Simulation summary

Task: estimate the Boltzmann equation in r2SCAN, with Bi's mass set to 140.9 result for tetragonal zircon BiVO4 (space group I41/amd) (temperature: 300, grain: 20, mass of: Bi, mass: 140.9).
Answer: share of the lattice thermal conductivity that is tunnelling between modes at 300 K by the Boltzmann equation in r2SCAN, with one element's mass changed 24.10 %, share of the heat-carrying phonons' scattering that is by four-phonon collisions at 300 K by the Boltzmann equation in r2SCAN, with one element's mass changed 18.3 %, free path beyond which half of the heat is carried at 300 K by the Boltzmann equation in r2SCAN, with one element's mass changed 5.2 nm, lattice thermal conductivity along a at 300 K by the Boltzmann equation in r2SCAN, with one element's mass changed 1.68 W/(m K), lattice thermal conductivity along b at 300 K by the Boltzmann equation in r2SCAN, with one element's mass changed 1.68 W/(m K) and lattice thermal conductivity along c at 300 K by the Boltzmann equation in r2SCAN, with one element's mass changed 2.62 W/(m K)

Task: estimate the Boltzmann equation in r2SCAN, with Rb's mass set to 2 result for RbSbTeO6 (space group Imma) (temperature: 300, mass of: Rb, mass: 2.0).
Answer: share of the lattice thermal conductivity that is tunnelling between modes at 300 K by the Boltzmann equation in r2SCAN, with one element's mass changed 6.93 %, share of the heat-carrying phonons' scattering that is by four-phonon collisions at 300 K by the Boltzmann equation in r2SCAN, with one element's mass changed 13.2 %, free path beyond which half of the heat is carried at 300 K by the Boltzmann equation in r2SCAN, with one element's mass changed 46.5 nm, lattice thermal conductivity along a at 300 K by the Boltzmann equation in r2SCAN, with one element's mass changed 9.90 W/(m K), lattice thermal conductivity along b at 300 K by the Boltzmann equation in r2SCAN, with one element's mass changed 6.52 W/(m K) and lattice thermal conductivity along c at 300 K by the Boltzmann equation in r2SCAN, with one element's mass changed 5.59 W/(m K)

Task: estimate the Boltzmann equation in r2SCAN, with Ca's mass set to 10 result for orthorhombic CaHfO3 (space group Pnma) (temperature: 300, mass of: Ca, mass: 10.0).
Answer: share of the lattice thermal conductivity that is tunnelling between modes at 300 K by the Boltzmann equation in r2SCAN, with one element's mass changed 8.00 %, share of the heat-carrying phonons' scattering that is by four-phonon collisions at 300 K by the Boltzmann equation in r2SCAN, with one element's mass changed 9.0 %, free path beyond which half of the heat is carried at 300 K by the Boltzmann equation in r2SCAN, with one element's mass changed 47.3 nm, lattice thermal conductivity along a at 300 K by the Boltzmann equation in r2SCAN, with one element's mass changed 5.90 W/(m K), lattice thermal conductivity along b at 300 K by the Boltzmann equation in r2SCAN, with one element's mass changed 6.44 W/(m K) and lattice thermal conductivity along c at 300 K by the Boltzmann equation in r2SCAN, with one element's mass changed 7.06 W/(m K)

Q: What does Boltzmann equation in r2SCAN, with Ag's mass set to 63.5 give for Ag2ZrTe3 (space group C2/m) (temperature: 300, mass of: Ag, mass: 63.5)?
A: The share of the lattice thermal conductivity that is tunnelling between modes at 300 K by the Boltzmann equation in r2SCAN, with one element's mass changed is 10.22 %, the share of the heat-carrying phonons' scattering that is by four-phonon collisions at 300 K by the Boltzmann equation in r2SCAN, with one element's mass changed is 12.3 %, the free path beyond which half of the heat is carried at 300 K by the Boltzmann equation in r2SCAN, with one element's mass changed is 48.9 nm, the lattice thermal conductivity along a at 300 K by the Boltzmann equation in r2SCAN, with one element's mass changed is 1.09 W/(m K), the lattice thermal conductivity along b at 300 K by the Boltzmann equation in r2SCAN, with one element's mass changed is 1.55 W/(m K) and the lattice thermal conductivity along c at 300 K by the Boltzmann equation in r2SCAN, with one element's mass changed is 0.92 W/(m K).

Task: estimate the Boltzmann equation in r2SCAN, with Hg's mass set to 65 result for CuHg2AlS4 (space group I-4) (temperature: 300, mass of: Hg, mass: 65.0).
Answer: share of the lattice thermal conductivity that is tunnelling between modes at 300 K by the Boltzmann equation in r2SCAN, with one element's mass changed 9.79 %, share of the heat-carrying phonons' scattering that is by four-phonon collisions at 300 K by the Boltzmann equation in r2SCAN, with one element's mass changed 31.2 %, free path beyond which half of the heat is carried at 300 K by the Boltzmann equation in r2SCAN, with one element's mass changed 72.5 nm, lattice thermal conductivity along a at 300 K by the Boltzmann equation in r2SCAN, with one element's mass changed 1.64 W/(m K), lattice thermal conductivity along b at 300 K by the Boltzmann equation in r2SCAN, with one element's mass changed 1.64 W/(m K) and lattice thermal conductivity along c at 300 K by the Boltzmann equation in r2SCAN, with one element's mass changed 1.87 W/(m K)

Q: What does Boltzmann equation in r2SCAN+rVV10, with Ag's mass set to 24.3 give for Ag2MgSiTe4 (space group I-4) (temperature: 300, mass of: Ag, mass: 24.3)?
A: The share of the lattice thermal conductivity that is tunnelling between modes at 300 K by the Boltzmann equation in r2SCAN, with one element's mass changed is 4.31 %, the share of the heat-carrying phonons' scattering that is by four-phonon collisions at 300 K by the Boltzmann equation in r2SCAN, with one element's mass changed is 28.7 %, the free path beyond which half of the heat is carried at 300 K by the Boltzmann equation in r2SCAN, with one element's mass changed is 31.7 nm, the lattice thermal conductivity along a at 300 K by the Boltzmann equation in r2SCAN, with one element's mass changed is 1.72 W/(m K), the lattice thermal conductivity along b at 300 K by the Boltzmann equation in r2SCAN, with one element's mass changed is 1.72 W/(m K) and the lattice thermal conductivity along c at 300 K by the Boltzmann equation in r2SCAN, with one element's mass changed is 1.88 W/(m K).

Q: What does Boltzmann equation in r2SCAN, with Al's mass set to 114.8 give for ZnInAlTe4 (space group I-4) (temperature: 300, mass of: Al, mass: 114.8)?
A: The share of the lattice thermal conductivity that is tunnelling between modes at 300 K by the Boltzmann equation in r2SCAN, with one element's mass changed is 1.02 %, the share of the heat-carrying phonons' scattering that is by four-phonon collisions at 300 K by the Boltzmann equation in r2SCAN, with one element's mass changed is 9.4 %, the free path beyond which half of the heat is carried at 300 K by the Boltzmann equation in r2SCAN, with one element's mass changed is 96.6 nm, the lattice thermal conductivity along a at 300 K by the Boltzmann equation in r2SCAN, with one element's mass changed is 4.08 W/(m K), the lattice thermal conductivity along b at 300 K by the Boltzmann equation in r2SCAN, with one element's mass changed is 4.08 W/(m K) and the lattice thermal conductivity along c at 300 K by the Boltzmann equation in r2SCAN, with one element's mass changed is 5.10 W/(m K).

Task: estimate the Boltzmann equation in r2SCAN, with Se's mass set to 32.1 result for ordered MgSe0.8S0.2 (space group Immm) (temperature: 300, mass of: Se, mass: 32.1).
Answer: share of the lattice thermal conductivity that is tunnelling between modes at 300 K by the Boltzmann equation in r2SCAN, with one element's mass changed 11.13 %, share of the heat-carrying phonons' scattering that is by four-phonon collisions at 300 K by the Boltzmann equation in r2SCAN, with one element's mass changed 19.0 %, free path beyond which half of the heat is carried at 300 K by the Boltzmann equation in r2SCAN, with one element's mass changed 29.4 nm, lattice thermal conductivity along a at 300 K by the Boltzmann equation in r2SCAN, with one element's mass changed 7.45 W/(m K), lattice thermal conductivity along b at 300 K by the Boltzmann equation in r2SCAN, with one element's mass changed 7.44 W/(m K) and lattice thermal conductivity along c at 300 K by the Boltzmann equation in r2SCAN, with one element's mass changed 7.09 W/(m K)

Q: What does Boltzmann equation in r2SCAN, with Sb's mass set to 45 give for Mg2ScSbO6 (space group R3) (temperature: 300, mass of: Sb, mass: 45.0)?
A: The share of the lattice thermal conductivity that is tunnelling between modes at 300 K by the Boltzmann equation in r2SCAN, with one element's mass changed is 2.70 %, the share of the heat-carrying phonons' scattering that is by four-phonon collisions at 300 K by the Boltzmann equation in r2SCAN, with one element's mass changed is 3.7 %, the free path beyond which half of the heat is carried at 300 K by the Boltzmann equation in r2SCAN, with one element's mass changed is 42.0 nm, the lattice thermal conductivity along a at 300 K by the Boltzmann equation in r2SCAN, with one element's mass changed is 13.23 W/(m K), the lattice thermal conductivity along b at 300 K by the Boltzmann equation in r2SCAN, with one element's mass changed is 13.23 W/(m K) and the lattice thermal conductivity along c at 300 K by the Boltzmann equation in r2SCAN, with one element's mass changed is 12.96 W/(m K).

Q: What does Boltzmann equation in r2SCAN, with Se's mass set to 35 give for Sc2OSe2 (space group Pnma) (temperature: 300, mass of: Se, mass: 35.0)?
A: The share of the lattice thermal conductivity that is tunnelling between modes at 300 K by the Boltzmann equation in r2SCAN, with one element's mass changed is 5.61 %, the share of the heat-carrying phonons' scattering that is by four-phonon collisions at 300 K by the Boltzmann equation in r2SCAN, with one element's mass changed is 5.7 %, the free path beyond which half of the heat is carried at 300 K by the Boltzmann equation in r2SCAN, with one element's mass changed is 37.5 nm, the lattice thermal conductivity along a at 300 K by the Boltzmann equation in r2SCAN, with one element's mass changed is 3.80 W/(m K), the lattice thermal conductivity along b at 300 K by the Boltzmann equation in r2SCAN, with one element's mass changed is 8.45 W/(m K) and the lattice thermal conductivity along c at 300 K by the Boltzmann equation in r2SCAN, with one element's mass changed is 4.15 W/(m K).

Task: estimate the Boltzmann equation in r2SCAN, with As's mass set to 300 result for B6As (space group R-3m) (temperature: 300, mass of: As, mass: 300.0).
Answer: share of the lattice thermal conductivity that is tunnelling between modes at 300 K by the Boltzmann equation in r2SCAN, with one element's mass changed 0.19 %, share of the heat-carrying phonons' scattering that is by four-phonon collisions at 300 K by the Boltzmann equation in r2SCAN, with one element's mass changed 1.3 %, free path beyond which half of the heat is carried at 300 K by the Boltzmann equation in r2SCAN, with one element's mass changed 748.7 nm, lattice thermal conductivity along a at 300 K by the Boltzmann equation in r2SCAN, with one element's mass changed 106.71 W/(m K), lattice thermal conductivity along b at 300 K by the Boltzmann equation in r2SCAN, with one element's mass changed 106.71 W/(m K) and lattice thermal conductivity along c at 300 K by the Boltzmann equation in r2SCAN, with one element's mass changed 91.88 W/(m K)

Task: estimate the Boltzmann equation in r2SCAN+rVV10, with Ca's mass set to 24.3 result for CaBi2Te4 (space group R-3m) (temperature: 300, mass of: Ca, mass: 24.3).
Answer: share of the lattice thermal conductivity that is tunnelling between modes at 300 K by the Boltzmann equation in r2SCAN, with one element's mass changed 4.36 %, share of the heat-carrying phonons' scattering that is by four-phonon collisions at 300 K by the Boltzmann equation in r2SCAN, with one element's mass changed 10.0 %, free path beyond which half of the heat is carried at 300 K by the Boltzmann equation in r2SCAN, with one element's mass changed 27.1 nm, lattice thermal conductivity along a at 300 K by the Boltzmann equation in r2SCAN, with one element's mass changed 2.76 W/(m K), lattice thermal conductivity along b at 300 K by the Boltzmann equation in r2SCAN, with one element's mass changed 2.76 W/(m K) and lattice thermal conductivity along c at 300 K by the Boltzmann equation in r2SCAN, with one element's mass changed 0.85 W/(m K)